First-principles data

bare TiN (100) substrate, N atom (in C4H12NSi; bonded to H, C and Si, and to Ti of the surface) of the adsorbed product of the step SiH2(NHtBu)2 → SiH2(NHtBu)* + NHtBu*, 0.86 nm⁻² coverage; r²SCAN ΔSCF on r²SCAN+rVV10 geometries (remark: its lab check passed, but had no case like this; the program warned about the relaxation's electronic state; the product may have lower forms); N 1s CLS in the initial-state approximation, relative to the substrate peak 1.16 eV
bare cubic TaN(100), distorted, N atom (bonded to 3 C, and to Ta of the surface) of intact adsorbed NMe3, coverage 0.65 per nm²; r²SCAN ΔSCF on r²SCAN+rVV10 geometries (remark: not checked against measurements; the thin slab distorts; the surface is metastable, as it has a lower form; the slab is probably too thin, so it may be 0.4 eV off); initial-state part of the N 1s shift (relative to N bonded to 3 C in gaseous NMe3, after adding the adsorbate-free surface's work function) 2.42 eV
(OH + H)/Si0.5Ge0.5(100) (Si–OH and Ge–H on each dimer, alternate sides of the row), N atom (in N2, which has no bond to the surface; bonded to N; accepting an H bond from O; one of 2 alike) of reacted N2O (split into N2 (with no bond to the surface) and O (on Si)), 0.82 nm⁻² coverage; r²SCAN ΔSCF on r²SCAN+rVV10 geometries (remark: not checked against measurements; one random arrangement of the alloy; other products may be lower); initial-state (IS) contribution to the N 1s core-electron binding energy (CEBE) shift from N bound to another N atom in gaseous N2O 0.18 eV
clean Ru(0001), N atom (bonded to 3 C and Al) of intact adsorbed AlH3(NMe3), 0.99 nm⁻² coverage; r²SCAN ΔSCF on r²SCAN+rVV10 geometries (remark: not checked against measurements); initial-state part of the N 1s shift (relative to N bonded to 3 C and Al in gaseous AlH3(NMe3), after adding the adsorbate-free surface's work function) 2.32 eV
α-cristobalite SiO2(101) surface with 4.9 single silanol groups per nm², N atom (in C2H6NSb; bonded to 2 C and Sb) of the adsorbed product of the step O-Sb(NMe2)2* + H → O-Sb(NMe2)* + HNMe2 (earlier: Sb(NMe2)3 binds at O-H and loses NMe2 as HNMe2), 0.61 nm⁻² coverage; r²SCAN ΔSCF on r²SCAN+rVV10 geometries (remark: not checked against measurements; the product may have lower forms); initial-state part of the N 1s shift (relative to N bonded to 2 C and Sb in gaseous Sb(NMe2)3) 1.01 eV
clean Cu(111), N atom (in a molecule with no bond to the surface; bonded to H and 2 C) of intact adsorbed pyrrole, 1.14 nm⁻² coverage; r²SCAN ΔSCF on r²SCAN+rVV10 geometries (remark: not checked against measurements); initial-state part of the N 1s shift (relative to N bonded to H and 2 C in gaseous pyrrole, after adding the adsorbate-free surface's work function) 1.80 eV
Ge, In on a lattice site neighboring N on a lattice site, at the measured lattice, charge 0, atom: N with 3 Ge at 2.06 Å and 1 In at 2.34 Å, part of the defect; r²SCAN ΔSCF (remark: such values missed their lab check; one k-point can split like atoms by about 0.3 eV); N 1s initial-state CLS vs. N_Ge (q = -1) 1.34 eV
Si3N4 on polar-face GaN, N atom (bonded to 3 Si at 1.70 to 1.78 Å; 1.8 Å from the defect's centre; 3.7 Å into the amorphous Si3N4 from the interface at the N face (000-1) of GaN) at a Si dangling bond (backed by three N) (charge 0; spin moment 1 μB; 5.1 Å into the amorphous Si3N4 from the interface at the N face (000-1) of GaN) in a stack; PBEsol ΔSCF on HSE06 geometries (remark: atoms' shifts narrowly missed their lab check; one small model of the interface; includes this model's interface dipole); initial-state N 1s CLS vs. the mean line of the defect-free GaN interior -0.78 eV; total N 1s BE shift minus its initial-state part (ref. mean line inside defect-free GaN) 0.70 eV